Computed values

According to r2SCAN with HSE06 band edges, silicon in an interstitial position in HfO2 (hafnium oxide) in No. 29 (remark: a lower state may be missing; such peaks were too low in GaN) has a luminescence band maximum for radiative capture of a hole by the defect with charge 0 of 2.71 eV.